Simulation summary

According to r2SCAN ΔSCF on r2SCAN+rVV10 geometries, a surface O atom (bonded to Si, and to Hf of the adsorbate; 0.3 Å below the adsorbate-free surface's top heavy atom) beside the adsorbed product of the step O-Hf(C5H5)2Cl* + H2O → O-Hf(C5H5)2(OH)* + HCl (earlier: HfCp2Cl2 binds at O-H and loses Cl as HCl) on hydroxylated α-cristobalite SiO2(101) (single silanols, 4.9 OH/nm²) (θ = 0.61 nm⁻²) (remark: its lab check passed, but had no case like this; the product may have lower forms) has an O 1s BE (vs. E_vac of the adsorbate-free surface, one-point calibration to experiment) of 536.44 eV, an O 1s binding energy shift relative to the substrate peak of -1.53 eV, an O 1s CLS in the initial-state approximation, relative to the substrate peak of -0.80 eV and an O 1s final-state shift vs. the substrate line of -0.73 eV.
According to PBEsol ΔSCF on r2SCAN+rVV10 geometries, an O atom (bonded to C, and to 2 Hf of the surface) of intact adsorbed MeCHO on HfO2 (amorphous, 6.7 surface OH per nm²) (θ = 0.84 nm⁻²) (remark: its lab check passed, but had no case like this; one small patch, and a learned potential made the glass; a bond of the surface opens) has an O 1s BE (vs. E_vac of the adsorbate-free surface, one-point calibration to experiment) of 536.02 eV and an O 1s binding energy shift relative to the substrate peak of 1.51 eV.